DFT results

We ran DFT-r2SCAN on BeZn4S4Te [R3m] and found that its volumetric mass density is 4.321 g/cm³, its mean NN distance is 2.294 angstrom, its a-axis lattice constant is 3.847 angstrom, its unit-cell parameter c is 47.35 angstrom and its average Be-site bond length (4 nearest neighbors) is 2.247 angstrom. We ran HSEsol on ordered Zn0.5Hg0.5TiO3 [R3, #146] (under uniaxial strain of +1.2% in the [0001] direction) and found that its computed energy band gap is 3.82 eV. We ran MACE-MPA-0 (machine-learned potential) on MgRhCu2 [I4/mmm, #139] (remark: doubtful: it relaxed to a cell whose proportions differ from the given one's by over 8%) and found that its frequency of the lowest Γ-point optical mode (negative values denote imaginary frequencies) is 132.6 cm⁻¹. We ran r2SCAN+D3(BJ) on VSnS2Te2 [P3m1, #156] and found that its formation energy from the elements is -0.51 eV/atom.